Calculated properties

compound & system & functional & remark & share of the conduction band minimum on layer 2 from the bottom [%] & share of the conduction band minimum on layer 3 from the bottom [%] \\
\hline
stack of MoSe2, WSe2 and WSe2 (bottom to top) in AbA BcB AbA stacking & sites lettered from the bottom, anions in capitals, strained to a common lattice & r2SCAN+rVV10 & not checked against measurements & 0.00 & 0.00 \\
a stack of α-In2Se3-type In2S3 (fourfold side down), α-In2Se3-type In2S3 (fourfold side up) and α-In2Se3-type In2S3 (fourfold side down) (bottom to top) in AbBcA BcAaB AbBcA stacking & sites lettered from the bottom, anions in capitals & r2SCAN+rVV10 & not checked against measurements & 46 & 43 \\
vertical heterostructure of bottom MoS$_{2}$ (AbA), middle WS$_{2}$ (BcB) and top MoS$_{2}$ (AbA) monolayers & sites lettered from the bottom, anions in capitals, strained to a common lattice & rev-vdW-DF2 with spin-orbit coupling & not checked against measurements & 26 & 37 \\
stack of α-In2Se3-type Ga2Se3 (fourfold side down), α-In2Se3-type Ga2Se3 (fourfold side down) and α-In2Se3-type Ga2Se3 (fourfold side up) (bottom to top) in AbBcA BcCaB CbAaC stacking & sites lettered from the bottom, anions in capitals & r2SCAN+rVV10 & not checked against measurements & 3 & 0.00 \\